1. MoC [P-6m2], Sn migration by the vacancy mechanism, on C's site, paired with a vacancy of C: PBEsol on r2SCAN geometries (remark: the same calculation in r2SCAN missed its lab check; an upper bound) activation energy of diffusion at a fixed vacancy concentration 2.43 eV